At the r2SCAN+U+rVV10 level, BiCrO₄ (bismuth chromium oxide) (space group P2₁/c) shows a Cr local moment of 0.79 μB. According to r2SCAN+rVV10, SnCsBrF₂ (space group Cm) has a density-of-states mass of conduction electrons of 0.72 m_0, a N_C (300 K) of 1.5e+19 cm^-3, an energy of the next conduction band above the lowest one of 1.66 eV, an effective mass of holes of 4.8 m_0, a m*_DOS,h of 11 m_0 and an effective density of states at the valence band edge at 300 K of 9.4e+20 cm^-3. According to r2SCAN+U, CoV2O6·2H2O (space group Pnma) has a H 1s PDOS per atom integrated over occupied states of 0.3 and a centre of gravity of the occupied H 1s states with respect to the top of the valence band of -7.67 eV. According to r²SCAN, Yb₂FeC₄ (ytterbium iron carbide) (space group Ibam) has a bulk elastic modulus of 104 GPa.